{"compound": "LiFeAs", "space_group": "P4/nmm", "system": "no spin", "method": "r2SCAN", "computed energy gap [eV]": 0.0}